- Hg4SSeTe2 (P3m1): Stillinger-Weber (force field) elastic tensor component C44 15.24 GPa, νH 0.350, vL (polycrystal) 2.946 km s⁻¹, aggregate shear-wave velocity VS 1.416 km s⁻¹, θD from the mean sound velocity 152.6 K
- Sr2HfNbO6 (P4/mmm): SevenNet-l3i5 (machine-learned potential) elastic tensor component C44 51.36 GPa
- CNNbTa (P3m1): PET-MAD-S 1.6 (machine-learned potential) elastic tensor component C44 161.3 GPa, νH 0.240, vL (polycrystal) 6.575 km s⁻¹, aggregate shear-wave velocity VS 3.847 km s⁻¹, θD from the mean sound velocity 572.8 K
- MgSnTe2 (R-3m): PET-OMat-S (machine-learned potential) elastic tensor component C44 28.70 GPa, νH 0.267, vL (polycrystal) 3.645 km s⁻¹, aggregate shear-wave velocity VS 2.055 km s⁻¹, θD from the mean sound velocity 219.3 K
- Mg3SeTe2 (P-3m1): PET-OMat-S (machine-learned potential) elastic tensor component C44 33.67 GPa
- IrPtAgAl (P4mm): SevenNet-l3i5 (machine-learned potential) elastic tensor component C44 37.28 GPa, νH 0.379, vL (polycrystal) 3.989 km s⁻¹, aggregate shear-wave velocity VS 1.759 km s⁻¹, θD from the mean sound velocity 237.1 K
- Pb3SeSnTe3 (P4/mmm): DFT (LDA) elastic tensor component C44 17.37 GPa, νH 0.245, vL (polycrystal) 3.374 km s⁻¹, aggregate shear-wave velocity VS 1.960 km s⁻¹, θD from the mean sound velocity 207.4 K
- Cs2HgSe (Fm-3m): DFT-PBEsol elastic tensor component C44 12.72 GPa, νH 0.284, vL (polycrystal) 2.139 km s⁻¹, aggregate shear-wave velocity VS 1.175 km s⁻¹, θD from the mean sound velocity 116.2 K
- Co3MgO4 (P3m1): rigid-ion Morse (force field) elastic tensor component C44 39.93 GPa
- PbCaV2O6 (P4/mmm): SevenNet-0 (machine-learned potential) elastic tensor component C44 63.55 GPa
- AlBi2O6Ti (R3): PET-OMat-S (machine-learned potential) elastic tensor component C44 45.16 GPa, νH 0.327, vL (polycrystal) 4.555 km s⁻¹, aggregate shear-wave velocity VS 2.312 km s⁻¹, θD from the mean sound velocity 335.3 K
- BiO3Ti (R3m): SevenNet-l3i5 (machine-learned potential) elastic tensor component C44 41.83 GPa, frequency of the highest optical mode at Γ in the computed cell 567.7 1/cm, νH 0.304, vL (polycrystal) 4.235 km s⁻¹, aggregate shear-wave velocity VS 2.246 km s⁻¹, θD from the mean sound velocity 316.0 K
- BGaInSb3 (P3m1): PET-OMAD-S (machine-learned potential) elastic tensor component C44 7.44 GPa
- AlGaNP (P3m1): DFT-PBEsol elastic tensor component C44 52.55 GPa
- LaAg5 (P6/mmm): MACE-MPA-0 (machine-learned potential) elastic tensor component C44 22.30 GPa, νH 0.325, vL (polycrystal) 3.445 km s⁻¹, aggregate shear-wave velocity VS 1.753 km s⁻¹, θD from the mean sound velocity 208.7 K
- CNb2Sn MAX phase: PET-OMat-S (machine-learned potential) elastic tensor component C44 95.47 GPa